DFT results

CoFeB₂ (Pmn2₁) | WC | average DOS within approximately ±0.2 eV of the Fermi level 0.582 states/eV per atom | spin polarization around the Fermi energy -66.33 % | maximum local spin moment 1.334 μ_B
platinum(001) (Fm-3m), slab thickness = 17.6 Å | DFT-PBEsol | average DOS within approximately ±0.2 eV of the Fermi level 1.856 states/eV per atom